Computed values

Q: What does r²SCAN give for a complex of N replacing O and an O vacancy in InGaZnO₄ (indium gallium zinc oxide) (space group P2/m, monoclinic) (ordered cations, O-site coordination 2 Ga + 2 Zn (2.03 Å mean) and 3 In + 1 Zn (2.12 Å mean), magnetic moment 1 μB at charge +2 and 0 μB at charge +1, metastable structure in charge state +1) (remark: the pair isn't bound at some charges; this method missed its lab check)?
A: The transition level above valence band (+2/+1) is 0.61 eV and the transition level below conduction band (+2/+1) is 1.19 eV.

Q: What does ωB97M-V//r²SCAN+rVV10 give for the ligand transfer F* + NbCl5 → Cl* + NbFCl4, which hands Cl to a top Si atom (originally bonded to 3 O and 1 F) on α-cristobalite SiO2(101) with 4.9 F per nm² (1.63 nm² cell) (remark: r2SCAN+rVV10 missed its lab check on barriers; a higher saddle may lie on the way)?
A: The activation barrier (from the adsorbed state) is 1.04 eV, the transition-state energy (relative to the separated reactants) is 0.54 eV, the reverse barrier (from the adsorbed products) is 0.78 eV and the overall barrier (largest rise from any state to a later one, desorption included) is 1.04 eV.